Computed values

Ag4SnSb (110) in P4/mmm, 7.8 Å thin film by r²SCAN+D3(BJ) → calculated band-gap energy 0.00 eV
Y5PtZn4 (110) in P4/mmm, 7.5 Å thin film by DFT-LDA → work function Φ 3.04 eV
RuNi2Al3 (101) in P4/mmm, 11.2 Å thin film by DFT (PBEsol) → surface formation energy 2.63 J/m^2
HfZrO in P2/m by vdW-DF3-opt2 → mean density of states in a window of roughly ±0.4 eV centred on E_F 0.323 states/eV per atom
InSiTe3 in P-31m, W substituting for Te, 1 in 18 by B1WC (remark: doubtful) → net μ_spin per cell 2 Bohr magnetons, largest on-site spin moment 1.137 Bohr magnetons
BaMg6Ag2 in P4/mmm, neutral Ag vacancy, cell size N_atoms = 36 by mBEEF → mean density of states in a window of roughly ±0.4 eV centred on E_F 0.494 states/eV per atom
ordered Hf0.25Zr0.75N in P-6m2 by DFT (r2SCAN) → mean density of states in a window of roughly ±0.4 eV centred on E_F 0.255 states/eV per atom
Zr6Al2P in P-62m by hybrid DFT (HSE06) → mean density of states in a window of roughly ±0.4 eV centred on E_F 0.668 states/eV per atom
MgCu2Zn4 in I4/mmm by r²SCAN+D3(BJ)-ATM → mean density of states in a window of roughly ±0.4 eV centred on E_F 0.281 states/eV per atom
Hf4ZrSTe9, neutral Hf vacancy (site 2 of 4) in a sheet, 30-atom cell, from the pure elements by hybrid DFT (HSE06) (remark: doubtful: it includes the strain energy of another functional's geometry) → E_form 4.82 eV
SrLaTi2O6 in I-42m, neutral La-on-Ti antisite, 40-atom cell, from the pure elements by AM05 (remark: doubtful: it includes the strain energy of another functional's geometry) → E_form 2.91 eV
4H-AgI in P63mc, sheet, 1 layer by HSE06+D3 → ionization potential 6.39 eV
Zn3SSe2 in I-4m2, (100) surface, 5.9 Å film by DFT (r2SCAN) → ionization potential 5.97 eV
Y2SnC in R-3m by SCAN+rVV10 → mean density of states in a window of roughly ±0.4 eV centred on E_F 0.269 states/eV per atom
LaPdAs in P63/mmc, Ge substituting for As, 1 in 8 by MACE-MPA-0 (machine-learned potential) → energy of substitution 0.93 eV
scandium bromide, Se-on-Br substitution in a sheet, 16.7% Se doping by DFT-LDA → calculated maximum gap around the Fermi energy 1.946 eV, calculated E_LUMO − E_HOMO 0.031 eV
ScPdP in P-62m by HISS → mean density of states in a window of roughly ±0.2 eV centred on E_F 0.104 states/eV per atom
Cr3W3Pt2 in R32 by SevenNet-0 (machine-learned potential) → shear modulus (VRH average) 51.29 GPa, Hill Young's modulus E_H 144.6 GPa, frequency of the highest optical mode at Γ in the computed cell 263.9 cm^-1, Cr3Pt–W3Pt mixing energy (Pm-3n endmembers as reference) 7.447 meV/atom, Poisson's ratio (Voigt–Reuss–Hill average) 0.410, longitudinal sound velocity v_l (polycrystalline) 4.637 km s⁻¹
Ca4SnP in P4/mmm, Ga-on-Sn substitution, 1 in every 4 substituted by DFT-LDA → mean density of states in a window of roughly ±0.4 eV centred on E_F 0.475 states/eV per atom
Sn5SiGe8 in Cm by MACE-MPA-0 (machine-learned potential) → shear modulus (VRH average) 21.46 GPa, Hill Young's modulus E_H 56.71 GPa, frequency of the highest optical mode at Γ in the computed cell 297.9 cm^-1, Sn3Ge4–Si3Ge4 mixing energy (C2/m endmembers as reference) 11.88 meV/atom, Poisson's ratio (Voigt–Reuss–Hill average) 0.321, empirically predicted hardness H_V 3.240 GPa
YSc4In3N8 in C2/m, O substituting for N (next to 2 In, 2 Sc and 2 Y), 1 in 16 by SevenNet-0 (machine-learned potential) → energy of substitution -2.28 eV
Zr8Au (001) in I4/mmm, 8.4 Å thin film by r²SCAN+SOC → mean density of states in a window of roughly ±0.2 eV centred on E_F 0.934 states/eV per atom
VPd5Au2 in I4/mmm, neutral Pd-on-V antisite, 32-atom cell, from the pure elements by DFT (r2SCAN) (remark: doubtful: a missing or small moment may come from starting with too little spin, or none) → E_form 0.71 eV
ordered PtS1.5Se0.5 in C2/m, atomically thin sheet, thickness of 2 layers by rev-vdW-DF2 → electron affinity χ 4.97 eV
VHfTaC3 in I4mm by DFT (PBEsol) → mean density of states in a window of roughly ±0.2 eV centred on E_F 0.467 states/eV per atom
MgIr4 (110) in I4/m, 12.9 Å thin film by hybrid DFT (HSE06) → mean density of states in a window of roughly ±0.2 eV centred on E_F 0.536 states/eV per atom
clinoenstatite-type magnesium metagermanate, Si-on-Ge substitution, 1 in every 8 substituted by optB86b-vdW (remark: doubtful: it includes the strain energy of another functional's geometry) → energy of substitution -3.51 eV
ZrTi4VN6 in P1, neutral vanadium on the Ti site (site 2 of 4), cell size N_atoms = 36 by hybrid DFT (HSE06) → mean density of states in a window of roughly ±0.4 eV centred on E_F 0.274 states/eV per atom
ScAuAg, (100) film, about 9 Å thick, with Pd for the outermost Ag by HISS+SOC → calculated band-gap energy 0.00 eV
Cs2PtH4 (100) in P4_2/mnm, 12.2 Å thin film by HSE12s → calculated band-gap energy 3.95 eV
MgAuP in P3m1, neutral Mg on the Au site (3-fold site), vs. pure elements, 24 atoms/cell by rSCAN (remark: doubtful: it includes the strain energy of another functional's geometry) → E_form -0.61 eV
Mn7AsP3 in P-6m2 by PET-OMat-S (machine-learned potential) → B_0 140 GPa